crystal  system  functional  remark  mean energy change per antisite atom on segregation from a substitutional site in bulk NiAl (negative if bound) [eV]
Al substituting for Ni at the asymmetric 52.2° grain boundary (3 -4 0)/(2 -11 10) (Σ75) in CsCl-type NiAl  lowest arrangement found, 1.63 antisite atoms per nm²  DFT (PBEsol)  not checked against measurements; a lower structure may exist  -1.65